DFT results

Formula  Symmetry  Case  Functional  Remark  Result  experiment
TiSiO4  Cmmm  -  SevenNet-l3i5 (machine-learned potential)  -  lowest q = 0 optical phonon frequency ν_opt (minus sign if imaginary) 143.4 cm⁻¹  -
Y3Ag2  -  slab cut parallel to the (100) plane, about 8 Å thick  DFT-PBE  -  lattice constant a 3.765 Å; b-axis lattice constant 8.341 Å; mean nearest-neighbour (NN) spacing 2.983 Å; thickness d from the bottommost to the topmost atom 6.244 Å  -
TaNb2V3N6  No. 174  -  PET-OMat-S (machine-learned potential)  -  elastic stiffness coefficient c44 166.2 GPa; highest zone-center phonon frequency of the computed cell 699.7 cm⁻¹; E_mix (ref. TaVN2 and NbVN2, both P-6) 6.537 meV/atom  -
(10-11) Gd2O2Se surface  No. 164  12.0 Å film  DFT-r2SCAN  doubtful: it includes the strain energy of another functional's geometry  surface energy σ 1.6 J/m^2  -
Cs2Pb2BrCl5  I4/mmm  -  PET-OMAD-S+D3(BJ) (machine-learned potential)  doubtful: the cell and its end members may not have kept one structure  E_mix (ref. CsPbBr3 and CsPbCl3, both Pm-3m) 1.056 meV/atom  -
Si3C  -  slab cut parallel to the (11-20) plane, about 8 Å thick, with Ge for the outermost Si  DFT-PBEsol  -  density of electronic states g(E) within roughly 0.2 eV on either side of the Fermi level 0.270 states/eV per atom  -
InGa2Al2As5  Imm2  neutral Al vacancy (site 2 of 2), 30-atom cell  revTPSS  -  total spin moment ms of the cell 0.981 μB; largest local magnetic moment (spin contribution) 0.118 μB  -
ordered GeTe0.5S0.5  No. 123  -  PET-MAD-S 1.6 (machine-learned potential)  -  E_mix (ref. GeS and GeTe, both Fm-3m) 91.66 meV/atom  -
(11-20) AlTaCSi surface  No. 160  4.5 Å film  AM05  -  density of electronic states g(E) within roughly 0.2 eV on either side of the Fermi level 0.445 states/eV per atom  -
TaNb2N3  No. 187  V_Nb (q = 0), 24-atom cell  DFT-PBEsol  -  mean radial displacement of the defect's first coordination shell (positive outward) 0.086 Å; maximum host-atom displacement 0.116 Å  -
(100) HfO2 surface  No. 137  9.0 Å film  PW91  -  electron affinity 1.8 eV  HfO2 (phase not stated): electron affinity = 2.5 eV
TiNiSi2  No. 123  Fe_Ni, 1 in 8  DFT-PBEsol  -  density of electronic states g(E) within roughly 0.4 eV on either side of the Fermi level 0.547 states/eV per atom; spin polarization near EF -0.98 %; total spin moment ms of the cell 0.994 μB; largest local magnetic moment (spin contribution) 1.004 μB  -